* Sc4Rh7Sn6 [Im-3m]: r2SCAN formation energy -0.79 eV/atom
* Rb3TlO3 [P2_1/c, no. 14]: r2SCAN formation energy -1.21 eV/atom
* C10H11BrN3O3Re [P-1, no. 2]: r2SCAN+rVV10 formation energy -0.31 eV/atom
* K3Sc3UTe8 [R-3m]: r2SCAN+rVV10 formation energy -1.37 eV/atom